Simulation summary

According to DFT-PBE, Zn5BeO6 (#157) has a V/N of 11.3 Å3/atom.
According to DFT-PBEsol, Ni2CoFe (#8) has a V/N of 10.6 Å3/atom.
According to SevenNet-l3i5+D3(BJ) (machine-learned potential), Hf2GeSiO8 (#6) has a V/N of 10.6 Å3/atom.
According to PET-OMAD-S+D3(BJ) (machine-learned potential), cubic Cs3Sb (#225) has a V/N of 41.9 Å3/atom.
At the DFT (r2SCAN) level, GaAlLu2O6 (#146) shows a V/N of 10.6 Å3/atom.
According to DFT-PBEsol, Ti2C (#227) has a V/N of 13.0 Å3/atom.
According to r2SCAN+SOC, PtAl2Th (#63) has a V/N of 20.1 Å3/atom.
At the DFT (LDA) level, Zn5HgCd2S8 (#6) shows a V/N of 20.6 Å3/atom.